Simulation summary

Fe2I5Br (space group Cm) (on the lattice of Ir2I5Br) was studied in rVV10, where its total magnetic moment per atom equals 1.01 Bohr magnetons per atom.
Within SCAN+rVV10, ScVTa$_2$O$_8$ (space group P2) (+3% biaxial strain in the (001) plane) is found to have a total magnetic moment per atom of 0.17 Bohr magnetons per atom.
HfTa$_2$CrC$_3$ (space group R3m) (on the lattice of HfTa2NbC3) was studied in DFT (r2SCAN), where its total magnetic moment per atom equals 0.29 Bohr magnetons per atom.
VCuCd$_2$ (space group P4/mmm) was studied in DFT (r2SCAN) (remark: not the ground state), where its total magnetic moment per atom equals 0.72 Bohr magnetons per atom.